Compound & Space group & Method & Result \\
\hline
La4Al2O9 & P21/c & DFT (r2SCAN) & hole mass (at 3° from the normal to the ab plane) 7.5 m_e; hole mass (at 3° from a) 19 m_e; hole mass (along b) 20 m_e \\
monoclinic C$_{6}$H$_{12}$N$_{2}$O$_{8}$S$_{3}$Zn & P2$_{1}$, no. 4 & r²SCAN+rVV10 & hole mass (at 3° from a) 2.5 m_e; hole mass (at 3° from the normal to the ab plane) 8.3 m_e; hole mass (along b) 25 m_e \\
monoclinic uranium tin chloride USn2Cl8 & C2/m & r²SCAN+rVV10 & hole mass (along b) 3.0 m_e \\
triclinic C$_{32}$H$_{34}$N$_{4}$O$_{10}$ & P$\bar{1}$, no. 2 & r²SCAN+rVV10 & hole mass (at 3° from b) 10 m_e; hole mass (at 23° from the normal to the bc plane) 39 m_e \\